Computed values

r2SCAN+rVV10 gives the etch step (*O)3Si(OH) + HF(g) → (*O)2SiF(OH) + *OH (HF breaking the Si-O back bond, with a neighbouring group of the surface as the proton's relay) on amorphous SiO2 with 1.4 free OH per nm² (at the Si that starts bonded to O at 1.62, O at 1.63, O at 1.65 and O at 1.66 Å, whose 1.63 Å bond breaks, 1.45 nm² cell) (remark: this method missed its lab check on barriers; one patch of a glass that a learned potential made; one site of one small amorphous model; other bonds change too; the surface is metastable, as it has a lower form) a forward barrier from the adsorbed state of 1.35 eV, a barrier height relative to the separated reactants of 0.90 eV and an activation energy of the reverse reaction of 2.37 eV.

optB88-vdW//r2SCAN+rVV10 gives the reaction [C5H4N]* + Mo(PhEt)2 → [C5H4N]Mo(PhEt)* + PhEt (Mo(PhEt)2 = bis(ethylbenzene)molybdenum) at a full inhibitor layer of pyridine (bound by pyridine → C5H4N* + ½ H2; 4.7 per nm²), less one molecule per cell, on clean W(110) surface (lateral cell area: 1.48 nm²) (remark: not checked against measurements; a structure isn't fully relaxed; from a constrained structure, not a true saddle; the top may be a constrained point on the way into the layer) a TS energy relative to separated reactants of 1.74 eV.

r2SCAN+rVV10 gives Sc-doped wurtzite AlN with Sc on 41.7% of cation sites (zero external stress, random alloy modelled by one Al<sub>28</sub>Sc<sub>20</sub>N<sub>48</sub> SQS) (remark: this method missed its lab check; functionals disagree widely) a thickness-extensional coupling factor squared, k_t² of 28.4 %.

r2SCAN gives the Σ33 (225)[1-10] symmetric tilt grain boundary in fcc Ir a min. Ir-Ir interatomic distance, d<sub>min</sub> of 2.49 Å.